{"formula": "a Si vacancy near the interface of SiO2 on Si(001) under 1.5% biaxial tension", "case": "7.6 Å into the Si from interface 1, at a site bonded to 4 Si", "xc": "r2SCAN", "remark": "one site in one model; one charge is only metastable; the defect moves or rebonds away from this site; the same calculation in HSE06 missed its lab check", "transition level above valence band of Si (-1/-2) [eV]": 0.76}
{"formula": "V_O near the HfSiO4/Si(001) interface", "case": "bottom Si(001)/a-HfSiO4 interface #2, 5.7 Å into the a-HfSiO4, site bonded to 2 Si", "xc": "TASK", "remark": "one site in one model; a metastable level in HSE06; not converged with the cell's size; a lower structure may be missing; the same calculation in HSE06 missed its lab check", "transition level above valence band of Si (+2/+1) [eV]": 0.29}